Simulation summary

KC2N5H4O6 (P1) by r2SCAN+rVV10 => formation energy -0.54 eV per atom
(001)-oriented IrLaGe surface (P2_13, no. 198), slab thickness = 12.9 Å by PBEsol => vacuum work function 3.57 eV
Pt2AuCu (R-3m) by PET-OMAD-S (machine-learned potential) => minimum optical phonon frequency ω_min at the Γ point (imaginary modes negative) 47.36 1/cm
InSiTe3 (P-31m) by PET-OMat-S+D3(BJ) (machine-learned potential) => mean atomic volume 30.6 Å^3/atom
NiAs-type TiSe by LDA => calculated band gap Eg 0.00 eV
Sc4Au3Ge (R-3m), neutral Au vacancy (next to 3 Au, 3 Ge and 8 Sc), 32-atom cell by r2SCAN+SOC (remark: doubtful: the average over energy may be far from the value at the Fermi level itself, and can even change the other way) => DOS near EF (about ±0.4 eV) 0.671 states/eV per atom
PtMn5C2 (Immm, no. 71) by PBEsol => DOS near EF (about ±0.4 eV) 1.060 states/eV per atom, spin polarization near EF 13.44 %, maximum local spin moment 1.249 μB
(101)-oriented ZnFeTa4 surface (P4/mcc, no. 124), slab thickness = 5.8 Å by r²SCAN => DOS near EF (about ±0.2 eV) 1.012 states/eV per atom
HfSc5N6 (C2/m, no. 12) by r²SCAN => shortest interatomic distance 2.222 Å
PbSn2GeSeTe3 (Pm, no. 6) by PBEsol => theoretical density 6.859 g/cm^3, mean nearest-neighbour distance 2.932 Å, lattice parameter a 7.573 Å, lattice constant b 4.341 Å, cell parameter along the c axis 14.64 Å, conventional-cell β 99.88 °
Al3Zn2La2 (P2_1/m, no. 11), neutral La vacancy (12-fold site), 28 atoms per supercell, pure elements as reference by HSE06 (remark: doubtful: it includes the strain energy of another functional's geometry) => defect formation enthalpy ΔHf 4.19 eV
(001)-oriented Sn4Ir4In2Ca surface (I-42m, no. 121), slab thickness = 4.8 Å by HSE06 (remark: doubtful: it includes the strain energy of another functional's geometry) => surface energy 1.52 J/m2
Ni2NpSi2 (I4/mmm, no. 139) by PBEsol => lattice parameter a 3.868 Å, cell parameter along the c axis 9.618 Å; vs experiment: a = 3.935, c = 9.466 Å (ThCr2Si2 type)
WMo3Cu4O14 (P1, no. 1) by HSE06 (remark: doubtful: it includes the strain energy of another functional's geometry) => mixing enthalpy with respect to P-1 Cu2Mo2O7 and P-1 Cu2W2O7 -2.651 meV atom⁻¹
(11-20)-oriented BiCaBa2O6 surface (R-3, no. 148), slab thickness = 6.1 Å by HSE06 => vacuum work function 6.28 eV
Mg2Zn6S5Se3 (P3m1), Al substituting for Zn (site 3 of 6), 1 in 18 by r²SCAN => lattice parameter a 3.948 Å, cell parameter along the c axis 25.74 Å, doped-site bond distance d_avg, averaged over the 4 nearest neighbours 2.341 Å, relative change in mean atomic volume 0.943 %
Au3Ba2Si (Pmm2, no. 25) by r²SCAN => DOS near EF (about ±0.4 eV) 0.522 states/eV per atom
(001)-oriented Ga5CoIr6 surface (Immm, no. 71), slab thickness = 12.7 Å by PBEsol => mean nearest-neighbour distance 2.537 Å, slab thickness between the outermost nuclei 11.21 Å, shortest interatomic distance 2.483 Å
GaVO2 (R-3m, no. 166) by PET-MAD-S 1.6 (machine-learned potential) => mean atomic volume 10.4 Å^3/atom
(010)-oriented Mo4Nb surface (Fmmm, no. 69), slab thickness = 6.7 Å by LDA => DOS near EF (about ±0.2 eV) 1.003 states/eV per atom
Sc4PtIn3 (P4/mmm) by PBEsol => K0 81 GPa
VTl2AgCl6, film, in (10-10) orientation,, thickness ≈ 12 Å, indices referred to the ordered cell, F substituted for the outermost Cl by r²SCAN => net spin moment 0.20 μ_B/atom
AgRbSiF6 (P312, no. 149), neutral F self-interstitial, 27 atoms per supercell, pure elements as reference by r²SCAN => defect formation enthalpy ΔHf -1.49 eV
(010)-oriented Mg6S5Se surface (C2/m, no. 12), slab thickness = 11.1 Å by r2SCAN+D3(BJ) => ionization potential (IP) 5.29 eV